Calculated properties

HF2⁻ attack on Ge(OH)3-OH in aqueous solution with Ge–O bond cleavage, 3 additional explicit water molecules, 1 M etchant, associative mechanism by r2SCAN-D4/SMD//B3LYP-D4 (remark: this method missed its lab check; the change with temperature is unreliable) → lg(k/s⁻¹) per bond from Eyring theory at 80 °C and c(etchant) = 1 mol/L 7.9
CH3CH(a) → CH2CH(a) + H(a) on NiSi(111)-Ni/Si by harmonic transition-state theory on optB88-vdW//rev-vdW-DF2 (remark: the same calculation in rev-vdW-DF2 missed its lab check on barriers) → log10(k1/s⁻¹), forward step, T = 200 °C -1.3, log10(k1/s⁻¹), forward step, T = 300 °C 1.1, log10(k1/s⁻¹), forward step, T = 400 °C 2.8, log10(k_rev/s⁻¹) at 300 °C, per site at unit coverages -4.6
an isolated pair of neutral Be and Cd atoms, lowest electronic state found, the interaction energy over the bare nuclei's repulsion by scalar-relativistic r2SCAN (remark: not checked against measurements) → screening function χ at an internuclear separation of 0.4 Å 0.112, screening function χ at an internuclear separation of 0.45 Å 0.0922, screening function χ at an internuclear separation of 0.5 Å 0.0770, screening function χ at an internuclear separation of 0.6 Å 0.0554, screening function χ at an internuclear separation of 0.7 Å 0.0397, screening function χ at an internuclear separation of 0.8 Å 0.0277
a-InGaZnO4 obtained at a quenching rate of 3 K ps⁻¹, Ga atom (bonded to 5 O at 1.83 to 2.31 Å), sample 1, generated by quenching, no defect introduced by HSE06 on r2SCAN geometries (remark: such values missed their lab check; a learned potential made the glass) → gallium-71 quadrupolar coupling C_Q 16.7 MHz
F-terminated 4H-SiC(0001) (one F per surface Si atom), etch step (*C)3SiF + HF(g) → (*C)2SiF2 + *CH (HF breaking the Si-C back bond), cell area 0.98 nm² by rev-vdW-DF2//r2SCAN+rVV10 (remark: r2SCAN+rVV10 missed its lab check on barriers; on the hexagonally stacked one of this polytype's two terraces) → Ea (from the adsorbed state) 2.61 eV, saddle-point energy relative to the separated-reactant asymptote 2.53 eV, backward barrier 1.23 eV
amorphous mixed oxide of indium, gallium and zinc in the atomic proportions 1:1:2, O atom (bonded to 3 In; 3.39 Å from the defect) at an O vacancy holding one H (charge -1; as H on metal; the missing O was bonded to 1 In, 1 Ga and 2 Zn; nearest metals Zn at 1.9 Å, Zn at 1.9 Å, In at 2.5 Å, Ga at 2.9 Å and In at 3.4 Å) by LAK on r2SCAN geometries (remark: such values missed their lab check; a learned potential made the glass; it may ionize in a larger cell; metals trap two of the electrons, and in HSE06 such forms are almost never as stable as charge +1; includes a lasting rearrangement of the glass) → C_Q(¹⁷O) 3.51 MHz
conversion of Cl2 and GeH2(GeH3)2 to GeH2Cl(GeH3) and GeH3Cl in an aqueous medium, non-ionized species at 1 mol·L⁻¹ in pure water, solvent not modeled explicitly by ωB97M-V/C-PCM//B3LYP-D4 (remark: checked against only a few measurements) → ΔG at 25 °C -291.6 kJ/mol
the reaction CHCHCHCHCCHC* + O* → CCHCHCHCCHC* + OH* on Ru(10-11) by RPBE//rev-vdW-DF2 (remark: not checked against measurements) → reaction energy for separately adsorbed reactants and products -0.08 eV
2×2-reconstructed GaN(0001) with N adatoms and H termination outside the reaction site, reaction SiH3* + H* → SiH4(g) (recombinative desorption) at an adatom and the nearest rest atom (N-SiH3 and Ga-H), 1.05 nm² supercell by r2SCAN+rVV10 → R(Si-H) in the transition-state geometry, new bond 1.54 angstrom, R(N-Si) in the transition-state geometry, bond broken 2.71 angstrom, R(Ga-H) in the transition-state geometry, bond broken 2.12 angstrom, lower limit of the transition-state imaginary frequency 74 cm⁻¹
bare W(110), dicarbonyl(methylcyclopentadienyl)(nitrosyl)molybdenum adsorbed on a full inhibitor layer of acetic acid (bound by AcOH → C2H3O2* + ½ H2; 7.4 per nm²), 1.48 nm² cell, gas at 10 Pa by transition-state theory on optB88-vdW//r2SCAN+rVV10 (remark: not checked against measurements; with estimated vibrations) → common logarithm of the fraction of sites occupied by the intact molecule at equilibrium at 250 °C, disregarding reactions -8.6
rock-salt MgO supercell with 2 of its 16 Mg atoms replaced by Be, one quasi-random cell, (001) film clamped to the lattice of VN, space group P1, pseudocubic axes a ≤ b by r2SCAN+rVV10 (remark: not checked against measurements) → cell length a 4.090 angstrom, b-axis lattice constant 4.106 angstrom, c 4.210 angstrom, volume per f.u. 17.67 Å3, maximum lattice angle deviation from 90° 0.5 deg
tetragonal (P42/nmc) ZrO2 with Ce on 6.25% of the cation sites, clamped to the polar phase's (111) plane at -1% biaxial strain, in its own lowest orientation, one quasi-random Zr30Ce2O64 cell by r2SCAN+rVV10 → mass per unit volume 6.198 g/cc, effective polar phonon frequency 211 cm⁻¹
gaseous CrOCl3, name: trichlorooxochromium by ωB97M-V//ωB97X-D3(BJ) (remark: not checked against measurements; unsure, as CCSD(T) disagrees) → vertical electron affinity 4.12 eV, AEA 4.62 eV
amorphous mixed oxide of indium, gallium and zinc in the atomic proportions 2:2:1, In atom (with a share of the trapped electrons; neighbours O at 2.14, 2.17 and 2.20 Å; nearest metal Ga at 2.71 Å; 5.78 Å from the defect) at interstitial H (charge -1; as a hydroxyl; nearest metals Zn at 2.5 Å, In at 2.7 Å, Zn at 2.7 Å, In at 3.0 Å and Ga at 3.1 Å) by r2SCAN (remark: such values missed their lab check, which had only other elements; a learned potential made the glass; metals trap two of the electrons, and in HSE06 such forms are almost never as stable as charge +1) → indium-115 quadrupolar coupling C_Q -330 MHz, electric field gradient asymmetry parameter 0.30
CCHCHC(C)O adsorbed on the Rh(211) surface by rev-vdW-DF2 → net charge of the adsorbed species by Bader analysis -0.99 e, Δφ on adsorption at 1.07 nm² per adsorbate -0.16 eV, maximum harmonic vibrational wavenumber of the adsorbate 3059 cm⁻¹
AlCp adsorbed on Al/Rh-terminated RhAl(110) by rev-vdW-DF2 (remark: this method missed its lab check) → formation energy (against AlCp(g)) -3.10 eV, formation energy w.r.t. Al(s) + CH4(g) + H2(g) 3.62 eV